ωB97M-V/SMD//B3LYP-D4 with 12 explicit outer waters predicts that the aqueous equilibrium [Ga(C3H4N2)2(H2O)4]³⁺ ⇌ [Ga(C3H4N2)2(OH)(H2O)3]²⁺ + H⁺ (ligand, in any protonation state: pyrazole) (remark: this method missed its lab check; the method's mean absolute error on like measurements is 1.6 log units) has an ionisation constant pKa at 25 °C of 4.1 and a standard free energy of reaction (ΔG°_r, 25 °C) of 23.2 kJ/mol.

harmonic transition-state theory on RPBE//rev-vdW-DF2 predicts that the reaction TiI4* → TiI3* + I* on Al-terminated γ-TiAl(110) precovered with 8.8 CH3 per nm² (1.37 nm² cell) (remark: the surface itself rearranges; may include the slab's own magnetism; the layer rearranges into a lower form than its reference; the layer has a lower arrangement that the search missed; counts from the reactant's rearranged layer; the search may have missed a lower arrangement of the layer; may include a further rebuilding of the surface; the layer is metastable; may be too fast, as any rise to the separated fragments isn't counted; DFT didn't follow the whole path; the reactant is unbound in this method, so this means little) has a log10 of the forward rate constant in s⁻¹ at 200 °C of 4.8, a log10 of the forward rate constant in s⁻¹ at 300 °C of 6.1 and a log10 of the forward rate constant in s⁻¹ at 400 °C of 7.0.

r2SCAN ΔSCF predicts that an added C atom (bonded to 2 Al at 2.04 to 2.05 Å, 3 Ti at 2.16 to 2.33 Å and 1 Hf at 2.60 Å; 0.5 Å outside the electrode's outer plane) at interstitial C (0.5 Å outside the electrode's outer plane) in a stack of Ti$_{3}$AlC–monoclinic HfO$_{2}$–Ti$_{3}$AlC junction with all three layers (001)-oriented (remark: atoms' shifts narrowly missed their lab check; one small model of the interface; the stack's own moments are left out) has a C 1s BE (vs. E$_{F}$, calibrated to one measured line) of 282.52 eV and a C 1s core-electron binding energy (CEBE) minus its mean inside the electrode without the defect of 0.54 eV.

LAK on r2SCAN geometries gives an O atom (bonded to 3 Ga; 3.11 Å from the defect) at interstitial H (charge +1; as a hydroxyl; nearest metals Ga at 2.2 Å, Zn at 2.4 Å, Ga at 2.7 Å, In at 2.8 Å and In at 2.9 Å) in amorphous oxide with a metal composition of In:Ga:Zn = 1:4:1 (remark: such values missed their lab check; a learned potential made the glass) a ¹⁷O quadrupolar coupling constant C_Q of 5.63 MHz.

DFT-r2SCAN predicts that an O atom (bonded to 3 Zn; 2.98 Å from the defect) at an O vacancy holding one H (charge -1; as H on metal; the missing O was bonded to 1 Ga and 3 Zn; nearest metals Zn at 1.8 Å, Zn at 1.9 Å, Zn at 1.9 Å, Ga at 2.3 Å and Zn at 3.2 Å) in non-crystalline Ga-Zn oxide of metal composition Ga:Zn = 1:2 (remark: not checked against measurements; a learned potential made the glass; metals trap two of the electrons, and in HSE06 such forms are almost never as stable as charge +1; without the cell's charged background, about 0.2 eV higher per unit of positive charge; with the core hole its sign may differ) has an initial-state ΔBE(O 1s) vs. the O mean in the defect-free film of -0.80 eV and a change in the atom's initial-state O 1s binding energy on introducing the defect of -0.06 eV.

r2SCAN on HSE06 geometries gives a pair made of an Al atom occupying a Ga lattice site and a Ca atom occupying a Ga lattice site in wurtzite gallium nitride (charge +1, spin 1, about C1 symmetry, nucleus: Ga with 4 N at 1.92 to 1.96 Å, 1.96 Å from the atom with the most spin, mean of 2 alike) a nuclear quadrupole coupling constant (NQCC) of gallium-69 of 16.9 MHz and a spin-up minus spin-down electron count in the atom's Voronoi cell of -0.007 electrons.

r2SCAN+rVV10 predicts that ZnEt2 adsorbed on bare InAs(110) (coverage 0.64 per nm², intact) has a shortest bond from adsorbate Zn to surface As of 2.89 Å and a largest change in Zn-C bond length on adsorption of 0.063 Å.

DFT-r2SCAN gives an H atom (neighbours Ga at 1.64 Å (which has 3 O), Zn at 1.73 Å (3 O); nearest O at 2.53 and 2.78 Å) at an O vacancy holding two H (charge +2; as one H on metal and a hydroxyl; the missing O was bonded to 1 Ga and 3 Zn; nearest metals Ga at 1.7 Å, Zn at 2.1 Å, Zn at 2.1 Å, Zn at 2.3 Å and Zn at 3.4 Å) in non-crystalline Ga-Zn oxide of metal composition Ga:Zn = 1:5 (remark: such values missed their lab check, which had only other elements; a learned potential made the glass) a NQCC C_Q for ²H of 0.065 MHz and a η (EFG) of 0.47.

DFT-r2SCAN predicts that B-substituted R3m InGaZnO$_{4}$ (In-site fraction 6.25%, dopant density 7.7×10²⁰ cm⁻³) (crystal with Ga and Zn in separate layers, periodic array of neutral dopants, at the undoped r2SCAN lattice, site symmetry 3m, no spin-orbit coupling) (remark: not checked against measurements) has a calculated energy gap of the pure host crystal of 1.746 eV.

DFT-r2SCAN predicts that a pair made of a Hf atom occupying an Y lattice site and a N atom occupying an O lattice site in bixbyite yttria (in its lowest form at each charge) (remark: not checked against measurements) has a relaxation volume of the defect with charge 0 of -5.9 Å³, a (dE_f/dε_∥)_min over orientations, (001) biaxial strain, tension positive, q = 0 of 43 meV/%, an upper bound over defect orientations of the formation energy change per unit tensile biaxial strain in the (001) plane, defect charge 0 of 61 meV/%, a strain derivative of the defect formation energy for uniaxial stress along [110] (tensile strain positive), charge state 0, minimum over defect orientations of -5 meV/% and a strain derivative of the defect formation energy for uniaxial stress along [110] (tensile strain positive), charge state 0, maximum over defect orientations of 39 meV/%.

r2SCAN+rVV10//rev-vdW-DF2 predicts that the surface reaction CCCO_ads → C2_ads + CO_ads over Rh(100) (remark: the same calculation in rev-vdW-DF2 missed its lab check) has an energy barrier for the surface reaction from the adsorbed initial state of 0.61 eV.

r2SCAN + T-matrix and Boltzmann transport gives interstitial Cr in diamond-cubic Ge in Fd-3m (charge +1, 5 unpaired electrons, no free-carrier scattering) (remark: this method missed its lab check on dopants that give free carriers; leaves out scattering by the defect's spin or reorientation) a κ$_{L}$ at 300 K with 1 × 10¹⁷ defects/cm³ of 60.3 W/mK, a lattice thermal conductivity (LTC) with 1 × 10^18 defects/cm^3 at T = 300 K of 59.6 W/mK, a κ$_{lat}$(300 K) at a defect concentration of 1×10¹⁹ cm⁻³ of 54.6 W/mK, a phonon thermal conductivity at 300 K and a defect density of 1 × 10²⁰ cm⁻³ of 38.3 W/mK and a lattice thermal conductivity (LTC) with 1 × 10^21 defects/cm^3 at T = 300 K of 17.6 W/mK.

r2SCAN molecular dynamics gives the recoil ejection of SiH from the surface of initially bare Si(111), with adatoms and rest atoms (2×2), then modified (added H: 1.3 per nm²) (kick along the outward normal to the group SiH as a whole, which has 3 Si-Si bonds to the surface and whose Si lies 1.49 Å below the highest atom, 1.54 nm² cell at 0 K, one trajectory after a recoil of 9.114 eV) a magnetic moment enclosed by the atom-centred spheres of the SiH at a simulation time of 7.05 fs of 0.00 μ_B, a magnetic moment enclosed by the atom-centred spheres of the SiH at a simulation time of 14.73 fs of 0.00 μ_B, a magnetic moment enclosed by the atom-centred spheres of the SiH at a simulation time of 23.81 fs of 0.17 μ_B, a magnetic moment enclosed by the atom-centred spheres of the SiH at a simulation time of 35.09 fs of 0.00 μ_B, a magnetic moment enclosed by the atom-centred spheres of the SiH at a simulation time of 50.49 fs of 0.23 μ_B and a magnetic moment enclosed by the atom-centred spheres of the SiH at a simulation time of 70.29 fs of 0.30 μ_B.

PBEsol + Landauer transport gives Al at the Σ19 (331)[1-10] symmetric tilt grain boundary in fcc Cu (substituting for Cu, 0.9 solute atoms per nm²) (remark: the same calculation in r2SCAN missed its lab check on pure metals' clean boundaries; may not be converged) a segregation-induced change in GB specific resistance of 0.009 fΩ m², a specific resistance of 0.261 fΩ m², a mean electron reflection probability of 23.2 % and a Landauer conductance per unit area of 0.8885 ×10¹⁵ S/m².

rev-vdW-DF2 gives SiH$_{2}$OH(a) → SiHOH(a) + H(a) on the Ru(10$\bar{1}$1) facet (remark: this method missed its lab check) an energy barrier for the surface reaction from the adsorbed initial state of 0.01 eV.

TASK on r2SCAN geometries predicts that cubic BN (F-43m) containing 5.3×10²¹ cm⁻³ substitutional O on N sites (6.25% site fraction) (periodic array of neutral dopants, at the undoped r2SCAN lattice, no spin-orbit coupling) (remark: not checked against measurements) has a Fermi energy above the conduction band edge for jellium doping of the pure host to the same electron density of 1.211 eV.